formula & space group & method & result \\
\hline
NaMn2AsO6 & R3 & r2SCAN+U & average volume of sodium atoms by Bader partitioning 7.2 Å³; average volume of manganese atoms by Bader partitioning 8.5 Å³; average volume of arsenic atoms by Bader partitioning 6.0 Å³; average volume of oxygen atoms by Bader partitioning 12.6 Å³ \\
GaTiI4 & C2/m & HSE06 & calculated E_gap 0.79 eV \\
Sn3Bi3Sb & P-1 & r2SCAN+rVV10 & average volume of tin atoms by Bader partitioning 28.2 Å³; average volume of bismuth atoms by Bader partitioning 32.6 Å³; average volume of antimony atoms by Bader partitioning 31.6 Å³ \\
Pd4Au5Bi & C2/m & r²SCAN & bare Drude plasma energy 4.33 eV; minimum unscreened plasma energy over polarizations 4.04 eV; −ε′/ε″ (633 nm) 0.52; solar absorptance at zero transmittance 34 %; VLT (10 nm film) 26 %; hyperbolic bandwidth 0.00 eV \\
Fe4Pd3Pt2 & C2/m & r²SCAN & 3d orbital population per Fe atom (occupied states) 6.5; band center ε_3d − EF of occupied Fe states -3.36 eV; 4d orbital population per Pd atom (occupied states) 9.3; band center ε_4d − EF of occupied Pd states -3.38 eV; 5d orbital population per Pt atom (occupied states) 9.1; band center ε_5d − EF of occupied Pt states -3.65 eV \\
ordered Ba0.8Ca0.2Se & R-3m & r2SCAN+rVV10 & average partial charge on barium by Bader partitioning 1.43 e; average partial charge on calcium by Bader partitioning 1.53 e; average partial charge on selenium by Bader partitioning -1.45 e \\
Ta8Al7 & P42/mnm & r²SCAN & g(EF) 0.57 per eV per atom \\
Ag2IrO4 & C2/m & r²SCAN & 4d orbital population per Ag atom (occupied states) 9.6; band center ε_4d − EF of occupied Ag states -3.38 eV; 5d orbital population per Ir atom (occupied states) 6.3; band center ε_5d − EF of occupied Ir states -4.63 eV; 2p orbital population per O atom (occupied states) 4.9; band center ε_2p − EF of occupied O states -4.25 eV \\
CuGaI2Br2 & C2 & HSE06 & calculated lowest direct bandgap 3.12 eV; calculated electronic band gap Eg with SOC included 2.97 eV; calculated spin-orbit-corrected direct band-gap energy 2.97 eV \\
PbGa2HfCl8 & P2/m & r2SCAN+rVV10 & Hf–Cl nearest-neighbor distance 2.40 Å; Ga–Cl nearest-neighbor distance 2.72 Å; Pb–Cl nearest-neighbor distance 2.85 Å \\
TaNbIr2 & P4/mmm & r²SCAN & g(EF) 0.73 per eV per atom \\
NbMnCoPt & Pmmm & r²SCAN & resistivity × MFP, worst axis 16.4 ×10⁻¹⁶ Ω m²; current spin polarization -62 % \\